| Compound | Symmetry | Case | Method | Result |
|---|---|---|---|---|
| Ag2SSe3SiSr | P1 | - | r²SCAN+rVV10 and r²SCAN | strongest Raman line 268 cm-1; strongest Raman line percent of area 30; strongest Raman line efficiency 1300 ×10⁻⁹ per cm per sr; total Raman efficiency 4400 ×10⁻⁹ per cm per sr; mean electronic permittivity 6.57 |
| scheelite-type AsO4Sm | - | mobile holes (h⁺) | r²SCAN + spin-orbit coupling | highest power factor over relaxation time (300 K) 19 ×10¹⁰ W/(m K² s); highest power factor over relaxation time (600 K) 30 ×10¹⁰ W/(m K² s); highest power factor over relaxation time (900 K) 33 ×10¹⁰ W/(m K² s) |
| AlCu2InTe4 | I-4 | - | HSE06 + spin-orbit coupling | undoped Seebeck coefficient (900 K) -192 μV/K |
| ilmenite-type BiNaO3 | - | - | r2SCAN | nearest neighbours (Bi–O) 2.09 Å; nearest neighbours (Na–O) 2.35 Å |